DFT results

GaAl2N3 in P63mc by PET-OMat-S (machine-learned potential) → Tr(κL)/3 at room temperature 136.1 W/(m·K), in-plane (⊥ c) lattice thermal conductivity at room temperature 158.7 W/(m·K), lattice thermal conductivity κL along c at room temperature 90.95 W/(m·K), average lattice thermal conductivity of the isotopically pure crystal at room temperature 142.8 W/(m·K)
AlCdScO4 in R3m by GGA-PBEsol (remark: doubtful) → Tr(κL)/3 at room temperature 7.262 W/(m·K), in-plane (⊥ c) lattice thermal conductivity at room temperature 9.069 W/(m·K), average lattice thermal conductivity of the isotopically pure crystal at room temperature 7.330 W/(m·K)
rock-salt barium selenide by PET-OMat-S (machine-learned potential) → Tr(κL)/3 at room temperature 6.448 W/(m·K), average lattice thermal conductivity of the isotopically pure crystal at room temperature 6.576 W/(m·K)
SrP in P-62m by PET-MAD-S 1.6 (machine-learned potential) → Tr(κL)/3 at room temperature 5.328 W/(m·K), in-plane (⊥ c) lattice thermal conductivity at room temperature 5.084 W/(m·K), lattice thermal conductivity κL along c at room temperature 5.816 W/(m·K), average lattice thermal conductivity of the isotopically pure crystal at room temperature 5.345 W/(m·K)
rock-salt BaO in Fm-3m, at 1 GPa by r²SCAN → Tr(κL)/3 at room temperature 4.328 W/(m·K), average lattice thermal conductivity of the isotopically pure crystal at room temperature 4.335 W/(m·K) [measured: BaO (Fm-3m) at ambient pressure: thermal conductivity 3 W/(m K) (ceramic, 298 K)]
AlN (aluminum nitride) in P42/mnm by PET-OMat-S+D3(BJ) (machine-learned potential) → Tr(κL)/3 at room temperature 218.4 W/(m·K), in-plane (⊥ c) lattice thermal conductivity at room temperature 186.8 W/(m·K), lattice thermal conductivity κL along c at room temperature 281.6 W/(m·K), average lattice thermal conductivity of the isotopically pure crystal at room temperature 218.7 W/(m·K) [measured: AlN (P63mc): thermal conductivity 250 W/(m K) (ceramic), thermal conductivity 180 W/(m K) (ceramic, sintered); AlN (phase not stated): thermal conductivity 180 W/(m K) (ceramic, sintered with 8% Y2O3, yttrium aluminate second phase)]
Ba3AsCl3 in Pm-3m by r²SCAN (remark: doubtful: two programs disagree under PBEsol) → Tr(κL)/3 at room temperature 2.130 W/(m·K), average lattice thermal conductivity of the isotopically pure crystal at room temperature 2.138 W/(m·K)
ordered Hf0.5Ti0.5SiO4 in C222, -2.25% [010] uniaxial strain by GGA-PBEsol (remark: doubtful: two programs disagree under PBEsol) → Tr(κL)/3 at room temperature 5.996 W/(m·K), average lattice thermal conductivity of the isotopically pure crystal at room temperature 6.007 W/(m·K)